Computed values

Crystal  Symmetry  System  Theory  Remark  Result
wet chemical oxidation of the In-As bond in InAs (cluster model In(OH)₂(H₂O)-AsH₂) by HO₂⁻ in water  -  alternative path (not the lowest found) via multi-step oxidation, 3 extra explicit waters, 1 M etchant  PBE0-D3(BJ)/SMD//B3LYP-D4  this method missed its lab check; the metal has fewer neighbors than in many solids, so may react far more easily than its film; the metal may hold too few waters; ωB97M-V's barriers on metals are below measured ones  Gibbs free energy barrier at 25 °C (largest rise from the reactants or any preceding minimum) 97.7 kJ/mol
CaCu4In  F-43m  r2SCAN structure  r²SCAN + Boltzmann transport with a constant mean free path  this method missed its lab check; the mean Hall coefficient's sign depends on the scattering that is assumed  ordinary Hall effect (OHE) coefficient at 295 K (weak field, negative for electrons) 0.052 ×10⁻¹⁰ m³/C
a-InGaZnO (In:Ga:Zn = 3:1:2)  -  O atom (bonded to 3 In and 1 Ga at 1.97 to 2.18 Å), no defects, quench #6  r²SCAN with semicore states  such values missed their lab check; a learned potential made the glass  ¹⁷O QCC (C_Q) -1.38 MHz
3C-SiC  -  pair made of nitrogen substituting for carbon and a missing carbon atom, ground-state structure at each charge state q  HSE06  not checked against measurements  defect level E(+1/0) − Ev, hydrostatic strain with ΔV/V₀ = -1.5% 2.015 eV; defect level E(+1/0) − Ev, hydrostatic strain with ΔV/V₀ = +1.5% 1.914 eV; ε(+1/0) − E_VBM for the lowest-energy orientation under [110] uniaxial stress at -1% strain 1.911 eV; ε(+1/0) − E_VBM for the lowest-energy orientation under [110] uniaxial stress at +1% strain 1.853 eV
HfSiO4  I41/amd  P on Si's site, in its lowest form at each charge  HSE06  not checked against measurements  P_min (q = -1, EF at VBM), lowest principal value of the elastic dipole tensor Pij (P > 0 for expansion) 5.1 eV; intermediate principal component of the defect elastic dipole in charge state -1, Fermi energy at the valence-band maximum, positive for a defect that expands the host 5.7 eV; highest principal component of the elastic dipole tensor, P_max (charge state -1, Fermi level at the valence band maximum, positive for expansion of the host) 14.0 eV
anatase TiO₂ supercell of 12 formula units with 2 Zn and 4 Ta substituting for Ti  -  lowest-energy config. found, stress = 0, SG P-1, ideal anatase axes, a ≤ b  LDA  the same calculation in PBEsol on the r2SCAN+rVV10 structure missed its lab check  optical relative permittivity parallel to a 5.93; ε∞ along b 5.94; c-axis electronic dielectric constant 5.41
bare RuAl (110) substrate  -  surface Ru atom (bonded to 6 Al and 4 Ru, and to Cl and Al of the adsorbate; 0.1 Å above the adsorbate-free surface's top heavy atom; one of 2 alike) beside intact adsorbed AlMeCl2, surface coverage 1.00 nm⁻²  RPBE ΔSCF on r²SCAN+rVV10 geometries  its lab check passed, but had no case like this; at best metastable, as a reacted form is lower  ΔEB(Ru 3d5/2) relative to the substrate line 0.13 eV
amorphous HfO₂ film surface with an areal OH density of 6.7/nm²  -  reaction O-H* + HfI4 → O-HfI3* + HI at a full inhibitor layer of (dimethylamino)trimethylsilane (bound by SiMe3(NMe2) + H* → SiC3H9* + C2H7N; 2.5 per nm²), in-plane cell area 1.19 nm²  rev-vdW-DF2//r²SCAN+rVV10  not checked against measurements; one patch of a glass that a learned potential made  energy of the transition state with respect to the separated reactants 0.85 eV; ETS − EIS, with the adsorbed state as initial state (IS) 1.39 eV; change in transition-state energy on inhibition, inhibited minus uninhibited, most favourable site on each surface 2.58 eV; adsorbed-product state energy with respect to the isolated reactants -0.58 eV; reaction energy to the fully separated products, referenced to the separated reactants -0.24 eV
CdPd₃O₄  #223  r2SCAN-relaxed structure  r²SCAN with spin–orbit coupling + Boltzmann transport with a constant mean free path  not checked against measurements; it has a gap, or nearly one, in some functional, so may be no metal  transverse orbital magnetoresistance Δρ/ρ at Bλ = 100 T nm (averaged over three axes) 4.3 %; transverse orbital magnetoresistance Δρ/ρ at Bλ = 1000 T nm (averaged over three axes) 150 %; orbital Δρ/ρ (B ∥ I, three-axis average, Bℓ = 100 T nm) 1.2 %; orbital Δρ/ρ (B ∥ I, three-axis average, Bℓ = 1000 T nm) 16 %
a-SiO₂ with CH₃ bonded to surface Si at 4.1 groups/nm²  -  I atom (in HfI3; bonded to Hf; one of 3 alike) of reacted HfI4 (split into HfI3 (on O) and I (on Si)), surface coverage 0.69 nm⁻²  r²SCAN on r²SCAN+rVV10 geometries  one small patch, and a learned potential made the glass; other products may be lower  Bader atomic charge q(I) in the electronic ground state -0.48 e; final-state Bader charge of I, including the core-hole charge 0.17 e; change in adsorbate Bader electron population from the ground state to the core-hole state (overestimates electron transfer) 0.12; CLS_max − CLS_min for I 3d5/2 over like atoms (initial state) 0.14 eV
an O vacancy in a stack of amorphous Ta2O5 between TiN(001) electrodes with 5.2 more O per nm²  -  2.0 Å from the electrode's outer plane at interface 1, at a site bonded to 1 Ta + 1 Ti, 8.6×10¹³ per cm²  HSE06  one site in one model  electron transfer to the electrode from the defect (QTAIM/Bader), number of electrons 0.82
beta-Si3N4  P63/m  vacancy of Si, net spin 1 μB at charge -1 and 0 μB at charge -2  HISS  from an extrapolated curve; such barriers missed their lab check, and real ones can be far lower  classical activation energy for hole capture at charge -2, from the CC diagram 0.48 eV
anatase TiO2 with 1 Lu for Ti and 1 Ta for Ti in 8 formula units  -  lowest arrangement found, stress-free, space group P2  DD-PBE0 on r²SCAN+rVV10 geometries  not checked against measurements; its symmetry isn't settled; 4f levels left out  calculated energy gap 3.63 eV
second transition state in the aqueous cleavage of the Si-F bond of SiH3-F by OH⁻  -  3 further explicit waters, etchant at 1 mol/L, associative path; at this point: Si-F breaks  ωB97M-V/SMD//B3LYP-D4  -  Wiberg bond index of the Si–F bond to the leaving group 0.18; IAO charge on the central Si atom 1.04 e; IAO charge on the leaving F -0.67 e
gas-phase dissociative electron attachment e⁻ + ZnHPh → ZnPh⁻ + H  -  -  r²SCAN-D4//ωB97X-D3(BJ)  not checked against measurements  minimum energy thermochemically required for the reaction at 0 K 2.22 eV
the Nb adatom on Al-terminated D022 Al3Nb(103)  -  ideal cut, lowest-energy termination  RPBE  the same calculation in r2SCAN missed its lab check on pure metals' adatoms; its lowest form is Nb on Al's site plus Al adatom; a lower path may exist; uses lower magnetic states in which it wasn't relaxed; this ideal face wouldn't be stable in equilibrium  hopping barrier across [010] 1.91 eV; diffusion activation energy normal to [010], including the defect formation energy, for the stoichiometric crystal at 300 °C 3.04 eV; transition-state energy above the lowest-lying metastable state on the migration path across [010] 1.79 eV; TS energy across [010] relative to the unreconstructed defect 1.61 eV
vacuum-separated Hf₀.₅Zr₀.₅O₂ (011) slab containing 12 cation planes and constructed from the non-centrosymmetric orthorhombic structure (space group Pca2_1)  -  P along c, Hf and Zr ordered on alternate planes, F⁻ adsorption on the positive side and F-for-O substitution on the negative side, 1 of each per 37 Å²  PBEsol on r²SCAN+rVV10 geometries  not checked against measurements  specific surface energy (mean of both faces, relative to the crystal and free HF and H2O at 0 K) 0.90 J m-2; energy measured from bulk monoclinic (P21/c) and reservoirs of free HF and H₂O at 0 K 229.7 meV per cation; relative energy of the parent bulk polymorph, referenced to bulk monoclinic P21/c 55.2 meV per cation; vacuum level offset ΔE_vac (positive polar face minus negative polar face) 2.02 eV
clean (100) surface of TiN  -  reaction H2 → H* + H* (with one H going to the surface's N), in-plane cell area 1.16 nm²  r²SCAN+rVV10  -  Bader net atomic charge of the reacting Ti at the saddle point 1.86 e; Bader net atomic charge of the reacting N at the saddle point -1.73 e
manganese–indium neutral-atom pair in isolation  -  zero of energy at infinitely separated atoms, lowest electronic state obtained  scalar-relativistic LDA  not checked against measurements  energy relative to the separated atoms at R = 0.3 Å 7852.9 eV; energy relative to the separated atoms at R = 0.35 Å 5283.5 eV; energy relative to the separated atoms at R = 0.4 Å 3685.5 eV; energy relative to the separated atoms at R = 0.45 Å 2659.0 eV; energy relative to the separated atoms at R = 0.5 Å 1958.6 eV; energy relative to the separated atoms at R = 0.6 Å 1048.6 eV
the gas-phase reaction VOCl3 → VCl3 + O  -  -  PBE0-D3(BJ)  not checked against measurements  BDE at 298 K 504.4 kJ/mol; reaction entropy at 298 K and 1 bar 161 J/(mol K)
Ir  #225  H interstitial at the (111) coherent twin boundary  r²SCAN  not checked against measurements  minimum segregation energy over the fault sites (E_seg < 0 when bound) -0.002 eV
amorphous In-Ga-Zn oxide (In:Ga:Zn = 1:2:1)  -  Ga atom (bonded to 4 O; to 5 O without the defect; 3.34 Å from the defect) at interstitial H (charge +1; as a hydroxyl; nearest metals In at 2.7 Å, Ga at 2.9 Å, In at 2.9 Å, Ga at 3.2 Å and Ga at 3.3 Å)  r²SCAN  such values missed their lab check; a learned potential made the glass; includes a lasting rearrangement of the glass; the sign means little, as η is near 1  ⁷¹Ga quadrupole coupling constant (C_Q) 17.5 MHz; asymmetry parameter of the nuclear quadrupole interaction 0.91
a-InGaZnO (In:Ga:Zn = 3:1:1)  -  Ga atom (neighbours O at 1.82, 1.84 and 1.94 Å; H at 1.56 Å; nearest metal In at 3.05 Å; 1.56 Å from the defect) at interstitial H (charge -1; as H on metal; nearest metals Ga at 1.6 Å, Ga at 2.1 Å, Ga at 3.1 Å, In at 3.2 Å and In at 3.2 Å)  HSE06 on r²SCAN geometries  such values missed their lab check; a learned potential made the glass; usually not the lowest form at this charge  ⁷¹Ga quadrupole coupling constant (C_Q) 25.2 MHz; asymmetry parameter of the nuclear quadrupole interaction 0.58
zincblende Si₀.₅Ge₀.₅  #216  pair made of a missing silicon atom and a fluorine interstitial defect, ordered compound, not a random alloy, M_tot(q = +1) = 0 μB, M_tot(q = 0) = 1 μB  HSE06  the same atoms are lower as another defect  transition level ε(+1/0) measured from the VBM 0.33 eV; transition level ε(+1/0) measured down from the CBM 0.76 eV